Calculations on a free-standing (111) film of 5 cation layers cut from monoclinic (P21/c) ZrO2 (with 1 HCl taken up on each face per 49 Å² cell) with r2SCAN+rVV10 (remark: not checked against measurements) yield a ⟨dM–O⟩ for surface μ_4-O of 2.21 angstrom, a mean QTAIM charge of surface O with 4 nearest-neighbour cations of -1.34 e, a mean cation–OH bond distance for 2-fold coordinated OH at the surface of 2.14 angstrom and an average Bader charge of surface OH bonded to 2 cations of -0.70 e.
With r2SCAN+rVV10, we obtain for a free-standing (111) film of 4 cation layers cut from polar orthorhombic (Pca21) Hf0.5Zr0.5O2 (polar axis c, Hf and Zr in alternate planes, with 1 × (F⁻ added on the positive face and O replaced by F on the negative face) per 45 Å² cell) (remark: not checked against measurements) a mean cation–O bond length for 4-coordinate O on the positively polarized surface of 2.18 angstrom and an average Bader charge of O_4c on the P+ surface of -1.35 e.
With r2SCAN+rVV10, we obtain for a freestanding HfO2 membrane with (010) faces and 8 cation layers, derived from the polar oIII polymorph (Pca2_1) (polar axis [001], H2O-covered surfaces (2 H2O/26 Å² each)) (remark: not checked against measurements) a ⟨dM–O⟩ for surface μ_4-O of 2.16 angstrom, a mean QTAIM charge of surface O with 4 nearest-neighbour cations of -1.34 e, a mean cation–OH bond distance for 1-fold coordinated OH at the surface of 1.99 angstrom, a mean QTAIM charge of surface OH with 1 nearest-neighbour cation of -0.66 e, a mean cation–OH bond distance for 2-fold coordinated OH at the surface of 2.14 angstrom and an average Bader charge of surface OH bonded to 2 cations of -0.67 e.